{"compound": "bare Ru(0001)", "system": "MoO2Cl2 adsorbed on a full inhibitor layer of trimethoxy(propyl)silane (bound by Si(nPr)(OMe)3 → SiC6H15O3* + ½ H2; 1.9 per nm²), less one molecule per cell,, 1.57 nm² cell", "method": "optB88-vdW//r²SCAN+rVV10", "remark": "not checked against measurements", "adsorption energy for molecular (undissociated) adsorption, negative if favourable [eV]": -2.95}
{"compound": "Si(100)-(2×1):H with one H on each dimer atom", "system": "etch step (*Si)2(*SiH)SiH + HF(g) + H2O(g) → (*Si)2SiHF + *SiH2 + H2O(g) (HF breaking the Si-Si dimer bond, with H2O as the proton's relay), lateral cell area of 1.18 nm²", "method": "r²SCAN+rVV10", "ZPE(TS) − ZPE(adsorbed state) [eV]": -0.02, "difference in zero-point vibrational energy between the transition state and the separated reactants [eV]": 0.13, "ZPE correction to the coadsorption energy of the two reactant molecules before reaction [eV]": 0.15, "zero-point contribution to the reaction energy with reactants and products both at infinite separation [eV]": 0.03}